{"formula": "monoclinic NiAl5", "sg": "C2/m, no. 12", "xc": "MACE-MPA-0 (machine-learned potential)", "mean atomic volume [Å3/atom]": 15}